formula & system & theory & remark & valence band top measured from that of the wurtzite phase, using anion alignment [eV] & LUMO level relative to the wurtzite phase's LUMO, aligned at the anions [eV] \\
\hline
rock salt AlN with Ga on 12.5% of the cation sites and Y on 12.5% of the cation sites & stress-free, one quasi-random Al36Ga6Y6N48 cell & HSE06 on r²SCAN+rVV10 geometries & not checked against measurements & 0.68 & 0.13 \\